Calculations on the gas-phase dissociative electron attachment e⁻ + GeCl2(C2H4) → GeCl(C2H4) + Cl⁻ with ωB97M-V//ωB97X-D3(BJ) (remark: not checked against measurements) yield a thermodynamic energy threshold E_thr at 0 K of 0.09 eV.
Calculations on the gas-phase dissociative ionization e⁻ + Ru(allyl)Cl(CO) → Ru(allyl)(CO) + Cl⁺ + 2 e⁻ with r²SCAN-D4//ωB97X-D3(BJ) (remark: not checked against measurements) yield a thermodynamic energy threshold E_thr at 0 K of 17.19 eV.
With B2GP-PLYP-D3(BJ)//ωB97X-D3(BJ), we obtain for the gas-phase dissociative ionization e⁻ + nBu → nPr⁺ (rearranged) + CH2 + 2 e⁻ (parent molecule: butyl radical) (remark: not checked against measurements) a thermodynamic energy threshold E_thr at 0 K of 11.31 eV.
Calculations on the dissociative attachment process e + ZrOF → F + ZrO⁻ in the gas phase with B2GP-PLYP-D3(BJ)//ωB97X-D3(BJ) (remark: not checked against measurements) yield a thermodynamic energy threshold E_thr at 0 K of 5.23 eV.
Calculations on the gas-phase dissociative ionization e⁻ + Ga(NEt2)2 → Ga(NEt2)⁺ + NEt2 + 2 e⁻ with PBE0-D3(BJ)//ωB97X-D3(BJ) (remark: not checked against measurements) yield a thermodynamic energy threshold E_thr at 0 K of 8.08 eV.
Calculations on the gas-phase reaction e + Zr(SH) → Zr⁺ + SH + 2e with B2GP-PLYP-D3(BJ)//ωB97X-D3(BJ) (remark: not checked against measurements; a ground state's spin is unsure; an atom's spin-orbit lowering may be too small; the neutral has a lower form) yield a thermodynamic energy threshold E_thr at 0 K of 9.98 eV.
With ωB97M-V//ωB97X-D3(BJ), we obtain for the gas-phase dissociative electron attachment e⁻ + SH(OiPr) → S(OiPr)⁻ + H (remark: not checked against measurements) a thermodynamic energy threshold E_thr at 0 K of 1.57 eV.
Calculations on the gas-phase dissociative ionization e⁻ + As(OEt) → As⁺ + OEt + 2 e⁻ with r²SCAN-D4//ωB97X-D3(BJ) (remark: not checked against measurements; an atom's spin-orbit lowering may be too small; a structure keeps a stray imaginary mode) yield a thermodynamic energy threshold E_thr at 0 K of 12.61 eV.
With r²SCAN-D4//ωB97X-D3(BJ), we obtain for the gas-phase ion-pair formation e⁻ + NsBu2 → CH3CH2CHNCH(CH3)CH2CH3⁺ + CH3⁻ + e⁻ (parent molecule: di-sec-butylaminyl radical) (remark: not checked against measurements) a thermodynamic energy threshold E_thr at 0 K of 8.99 eV.
With ωB97M-V//ωB97X-D3(BJ), we obtain for the gas-phase dissociative electron attachment e⁻ + V(O)Me3 → VMe3 + O⁻ (remark: not checked against measurements; unsure, as CCSD(T) disagrees) a thermodynamic energy threshold E_thr at 0 K of 4.79 eV.
Calculations on the gas-phase dissociative ionization e⁻ + i-C3F7 → C3F6 + F⁺ + 2 e⁻ (parent molecule: heptafluoroisopropyl radical) with ωB97M-V//ωB97X-D3(BJ) (remark: not checked against measurements) yield a thermodynamic energy threshold E_thr at 0 K of 20.26 eV.
With PBE0-D3(BJ)//ωB97X-D3(BJ), we obtain for the gas-phase ion-pair formation e⁻ + ZnEt(OSiMe3) → ZnEt⁺ + OSiMe3⁻ + e⁻ (remark: not checked against measurements) a thermodynamic energy threshold E_thr at 0 K of 8.60 eV.
With ωB97M-V//ωB97X-D3(BJ), we obtain for the dissociative (e,2e) ionization of gas-phase Co(CO)₂(NO)(N₂) to N₂⁺ and neutral Co(CO)₂(NO) (remark: not checked against measurements; spin-contaminated) a thermodynamic energy threshold E_thr at 0 K of 16.41 eV.
With B2GP-PLYP-D3(BJ)//ωB97X-D3(BJ), we obtain for the gas-phase dissociative ionization e⁻ + ZrF4(thf) → ZrF3(thf) + F⁺ + 2 e⁻ (thf: tetrahydrofuran) (remark: not checked against measurements) a thermodynamic energy threshold E_thr at 0 K of 24.14 eV.
With ωB97M-V//ωB97X-D3(BJ), we obtain for the gas-phase dissociative electron attachment e⁻ + MoPhF5 → MoPhF4 + F⁻ (remark: not checked against measurements) a thermodynamic energy threshold E_thr at 0 K of -0.44 eV.
Calculations on the gas-phase dissociative ionization e⁻ + GaH2Me → GaH2 + CH3⁺ + 2 e⁻ with ωB97M-V//ωB97X-D3(BJ) (remark: not checked against measurements) yield a thermodynamic energy threshold E_thr at 0 K of 12.95 eV.
Calculations on the gas-phase ion-pair formation e⁻ + Si(nPr)Cl2 → SiCl2⁻ + nPr⁺ (rearranged) + e⁻ with ωB97M-V//ωB97X-D3(BJ) (remark: not checked against measurements) yield a thermodynamic energy threshold E_thr at 0 K of 7.79 eV.
With PBE0-D3(BJ)//ωB97X-D3(BJ), we obtain for the gas-phase dissociative ionization e⁻ + SnMeBr3 → SnMeBr2⁺ + Br + 2 e⁻ (remark: not checked against measurements) a thermodynamic energy threshold E_thr at 0 K of 10.74 eV.
With PBE0-D3(BJ)//ωB97X-D3(BJ), we obtain for the TaF₂⁺ + NH₂⁻ channel in the electron-impact ion-pair dissociation of gas-phase TaF₂(NH₂) (remark: not checked against measurements) a thermodynamic energy threshold E_thr at 0 K of 11.88 eV.
With CCSD(T)//ωB97X-D3(BJ), we obtain for the ionizing collision of an electron with a free GeBrI molecule producing GeBr + I⁺ + 2e (remark: not checked against measurements) a thermodynamic energy threshold E_thr at 0 K of 12.91 eV.
Calculations on the gas-phase dissociative ionization e⁻ + InMeF2 → InF2⁺ + CH3 + 2 e⁻ with PBE0-D3(BJ)//ωB97X-D3(BJ) (remark: not checked against measurements) yield a thermodynamic energy threshold E_thr at 0 K of 11.66 eV.
With CCSD(T)//ωB97X-D3(BJ), we obtain for the gas-phase ion-pair formation e⁻ + TiMeF2 → TiMeF⁺ + F⁻ + e⁻ (remark: not checked against measurements) a thermodynamic energy threshold E_thr at 0 K of 10.51 eV.
Calculations on the gas-phase dissociative ionization e⁻ + BHMe2 → BHMe + CH3⁺ + 2 e⁻ with r²SCAN-D4//ωB97X-D3(BJ) (remark: not checked against measurements) yield a thermodynamic energy threshold E_thr at 0 K of 14.29 eV.
Calculations on the gas-phase dissociative electron attachment e⁻ + MoCl4(OEt) → MoCl3(OEt)⁻ + Cl with r²SCAN-D4//ωB97X-D3(BJ) (remark: not checked against measurements) yield a thermodynamic energy threshold E_thr at 0 K of 0.48 eV.
Calculations on the gas-phase electron-impact dissociative ionization e + MoF₅Cl → MoF₅⁺ + Cl + 2e with CCSD(T)//ωB97X-D3(BJ) (remark: not checked against measurements; some of this molecule's thresholds have a large triples correction) yield a thermodynamic energy threshold E_thr at 0 K of 12.13 eV.
With B2GP-PLYP-D3(BJ)//ωB97X-D3(BJ), we obtain for the ionizing collision of an electron with a free IrCl₃ molecule producing IrCl₂ + Cl⁺ + 2e (remark: not checked against measurements) a thermodynamic energy threshold E_thr at 0 K of 15.38 eV.
Calculations on the gas-phase ion-pair formation e⁻ + WCp2H2 → WCp2H⁺ + H⁻ + e⁻ with PBE0-D3(BJ)//ωB97X-D3(BJ) (remark: not checked against measurements) yield a thermodynamic energy threshold E_thr at 0 K of 8.32 eV.
Calculations on the gas-phase ion-pair formation e⁻ + Ge(OH)(acac) → Ge(OH)⁺ + acac⁻ + e⁻ (acac: acetylacetonato) with r²SCAN-D4//ωB97X-D3(BJ) (remark: not checked against measurements) yield a thermodynamic energy threshold E_thr at 0 K of 8.31 eV.
With B2GP-PLYP-D3(BJ)//ωB97X-D3(BJ), we obtain for VO(g) + e⁻ → V(g) + O⁻(g) (remark: not checked against measurements; a ground state's spin is unsure) a thermodynamic energy threshold E_thr at 0 K of 5.06 eV.
With B2GP-PLYP-D3(BJ)//ωB97X-D3(BJ), we obtain for the gas-phase dissociative ionization e⁻ + BiMe2 → BiMe + CH3⁺ + 2 e⁻ (remark: not checked against measurements) a thermodynamic energy threshold E_thr at 0 K of 11.50 eV.
Calculations on the gas-phase dissociative electron attachment e⁻ + WF4Cl → WF3Cl⁻ + F with CCSD(T)//ωB97X-D3(BJ) (remark: not checked against measurements) yield a thermodynamic energy threshold E_thr at 0 K of 2.35 eV.
Calculations on the gas-phase electron-impact dissociative ionization e + IrCl(PF₃)₂ → Ir(PF₃)₂⁺ + Cl + 2e with r²SCAN-D4//ωB97X-D3(BJ) (remark: not checked against measurements) yield a thermodynamic energy threshold E_thr at 0 K of 12.13 eV.